Crystal, Theory, Vibrational free energy at 50 K [meV/atom], Vibrational free energy at 100 K [meV/atom], Vibrational free energy at 200 K [meV/atom], Vibrational free energy at 298 K [meV/atom], Vibrational free energy at 600 K [meV/atom], Vibrational free energy at 1000 K [meV/atom]
kesterite CZTSe, r²SCAN, 25, 20, -3, -38, -187, -445